DFT results

| crystal | system | theory | remark | log10 of the rate constant of the reaction from the adsorbed state in s⁻¹ (400 °C) |
|---|---|---|---|---|
| amorphous HfO2 with 6.7 OH per nm² | reaction [C5H7O2]* + MoCl5 → Cl* + [C5H7O2]MoCl4* at a full inhibitor layer of acetylacetone (enol) (bound by Hacac + OH* → C5H7O2* + H2O; 3.3 per nm²), 1.19 nm² cell, gas at 10 Pa | transition-state theory on HSE06-D3(BJ)//r2SCAN+rVV10 | not checked against measurements; an electron may have moved between the precursor and the surface; its electronic state is in doubt; one patch of a glass that a learned potential made; the adsorbed precursor is ionized, so this holds only at about one per cell; with estimated vibrations | -0.6 |